{"formula": "Au3VSSe3", "sg": "R3m", "xc": "DFT-PBEsol", "lowest optical phonon at the zone centre (negative if imaginary) [cm⁻¹]": 31.61}